Simulation summary

Crystal	Space group	Case	Functional	Result
HfPt3	P63/mmc	(10-12) surface	r2SCAN	surface energy σ 2.18 J m-2
L12 InPt3(110)	Pm-3m	-	PBE	work function φ 4.71 eV